Computed values

When a self-supporting film (orientation (100), thickness 3.15 nm) of platinum dialuminide (space group Fm-3m, #225) (21 atomic layers thick, Al-terminated top and bottom, current in the [011] direction at 300 K) is calculated with DFT (r2SCAN) (remark: not checked against measurements), the ballistic conductance per width (Fermi level shifted by -0.2 eV) is 32.9 G₀/nm, the ballistic conductance per width (Fermi level shifted by -0.1 eV) is 32.3 G₀/nm, the ballistic conductance per width (Fermi level shifted by +0.1 eV) is 31.2 G₀/nm and the ballistic conductance per width (Fermi level shifted by +0.2 eV) is 30.4 G₀/nm.